compound	space group	theory	result
K2Cu3CoF12	P-1	r2SCAN+U	Co quadrupolar coupling constant CQ (absolute value) 109 MHz; position of the highest-frequency peak in the cobalt NQR spectrum 23.2 MHz
BaPd2Al	Pmmn	r2SCAN	Pd quadrupolar coupling constant CQ (absolute value) 161 MHz; position of the highest-frequency peak in the palladium NQR spectrum 46.6 MHz; Al-site Vzz 2.51 ×10²¹ V/m²; EFG asymmetry (Al) 0.15; Al quadrupolar coupling constant CQ (absolute value) 8.90 MHz; position of the highest-frequency peak in the aluminum NQR spectrum 2.66 MHz
Ba2HfF8	Cm, monoclinic	r2SCAN	Hf quadrupolar coupling constant CQ (absolute value) 2410 MHz; position of the highest-frequency peak in the hafnium NQR spectrum 512 MHz
Rb2Na2OsO6	C2/m, monoclinic	r2SCAN	Na quadrupolar coupling constant CQ (absolute value) 2.56 MHz; position of the highest-frequency peak in the sodium NQR spectrum 1.28 MHz
SrCa2Rh	Cmcm, orthorhombic	r2SCAN	Ca quadrupolar coupling constant CQ (absolute value) 1.72 MHz; position of the highest-frequency peak in the calcium NQR spectrum 0.367 MHz; Rh-site Vzz 2.52 ×10²¹ V/m²; EFG asymmetry (Rh) 0.55
La2Rh4CuGa3	P-4m2	r2SCAN	Cu quadrupolar coupling constant CQ (absolute value) 6.11 MHz; position of the highest-frequency peak in the copper NQR spectrum 3.06 MHz
La2Pd4InGe3	P-4m2, tetragonal	r2SCAN	In quadrupolar coupling constant CQ (absolute value) 203 MHz; position of the highest-frequency peak in the indium NQR spectrum 33.8 MHz
La6MgCo2	C2/m, monoclinic	r2SCAN	Co quadrupolar coupling constant CQ (absolute value) 107 MHz; position of the highest-frequency peak in the cobalt NQR spectrum 22.9 MHz
TlCeCdBr6	P-31c, trigonal	r2SCAN+U	Br quadrupolar coupling constant CQ (absolute value) 93.7 MHz; position of the highest-frequency peak in the bromine NQR spectrum 52.1 MHz
Ti2Pd2In	P4/mbm, tetragonal	r2SCAN	Pd quadrupolar coupling constant CQ (absolute value) 93.8 MHz; position of the highest-frequency peak in the palladium NQR spectrum 25.7 MHz; In-site Vzz 8.76 ×10²¹ V/m²; EFG asymmetry (In) 0.00; In quadrupolar coupling constant CQ (absolute value) 163 MHz; position of the highest-frequency peak in the indium NQR spectrum 27.2 MHz
Sr2Ca4As3F2	I4/mmm, tetragonal	r2SCAN	Ca quadrupolar coupling constant CQ (absolute value) 1.64 MHz; position of the highest-frequency peak in the calcium NQR spectrum 0.351 MHz; F-site Vzz -2.55 ×10²¹ V/m²; EFG asymmetry (F) 0.00
La2MgIn5	I4/mmm	r2SCAN	Mg quadrupolar coupling constant CQ (absolute value) 3.43 MHz; position of the highest-frequency peak in the magnesium NQR spectrum 1.03 MHz
Sr2Pt6GaGe	C2/m	r2SCAN	Ga quadrupolar coupling constant CQ (absolute value) 47.6 MHz; position of the highest-frequency peak in the gallium NQR spectrum 23.9 MHz; Ge-site Vzz -9.86 ×10²¹ V/m²; EFG asymmetry (Ge) 0.00; Ge quadrupolar coupling constant CQ (absolute value) 46.7 MHz; position of the highest-frequency peak in the germanium NQR spectrum 7.79 MHz
LiMgPaS4	Imma, orthorhombic	r2SCAN	Mg quadrupolar coupling constant CQ (absolute value) 3.00 MHz; position of the highest-frequency peak in the magnesium NQR spectrum 0.900 MHz; Pa-site Vzz 23.3 ×10²¹ V/m²; EFG asymmetry (Pa) 0.67
ordered TaMnIrGa0.5Al0.5	P-4m2, tetragonal	r2SCAN	Ga quadrupolar coupling constant CQ (absolute value) 0.456 MHz; position of the highest-frequency peak in the gallium NQR spectrum 0.228 MHz; Al-site Vzz -0.036 ×10²¹ V/m²; EFG asymmetry (Al) 0.00; Al quadrupolar coupling constant CQ (absolute value) 0.127 MHz; position of the highest-frequency peak in the aluminum NQR spectrum 0.038 MHz
K3CaMg2H9	P-3m1, trigonal	r2SCAN	Mg quadrupolar coupling constant CQ (absolute value) 0.359 MHz; position of the highest-frequency peak in the magnesium NQR spectrum 0.108 MHz